First-principles data

We ran r2SCAN+rVV10 on a bromine-on-silicon substitution (BrSi) in β-MoSi2 (P6_222, No. 180) (1 in 18) and found that its calculated gap between filled and empty levels is 0.000 eV. We ran hybrid DFT (HSE06) on Ni substituting for Al in rhombohedral LaAlO3 (R-3c) (7.14% Ni) and found that its calculated gap between filled and empty levels is 1.755 eV, its net spin moment of the cell is 1 μB and its largest spin moment on one atom is 0.895 μB. When Ga4BNP4 (R3m) is calculated with rev-vdW-DF2, the calculated gap between filled and empty levels is 0.000 eV. We ran DFT (PBEsol) on a nickel-on-zinc substitution (NiZn) in Cu2ZnGeTe4 (I-4, No. 82) (1 in 4) (remark: doubtful: the moment doesn't fit the electron count, so bands are partly filled on this k-mesh) and found that its calculated gap between filled and empty levels is 0.000 eV.